Simulation summary

compound  space group  system  method  result  measured
GaInSSe  P6₃mc  -  r²SCAN+D3(BJ)  hole mass (harmonic mean over directions) 0.360 m_e  -
ZnRb₂GeSe₄  I4̄2m  -  HSE06 hybrid DFT  calculated smallest direct gap 3.113 eV  -
Pt  Fm-3m  -0.5% biaxial strain in the (110) plane  r²SCAN+SOC  density of states within about 0.2 eV of the Fermi level 1.574 states/eV per atom; mean Fermi velocity 4.139 10⁵ m/s; Drude plasma energy (mean over directions) 7.614 eV; resistivity times mean free path, ρλ (mean over directions) 4.327 10⁻¹⁶ Ω m²; energy relative to the unstrained cell 0.554 meV/atom; mean in-plane stress, positive in tension -1.185 GPa  unstrained Pt (fcc, Fm-3m): plasma energy 5.15 eV (optical)
PdCu₂Mg₆  P3̄m1  -  MACE-MPA-0 (machine-learned potential)  energy of formation -0.18 eV per atom  -